Simulation summary

Q: What does r²SCAN+rVV10 give for trigonal Nb2FeS4 (P-3m1)?
A: The bulk modulus B_0 is 73 GPa.